Simulation summary

compound	functional	distance to the nearest Ta atom (at its lowest site) [Å]	height above the clean surface's outermost atom (at its lowest site) [Å]	Bader charge (at its lowest site) [e]	magnitude of its Hirshfeld spin moment (at its lowest site) [μB]
single In adatom on the Ta(100) surface	r2SCAN+rVV10	2.91	1.72	-0.56	0.00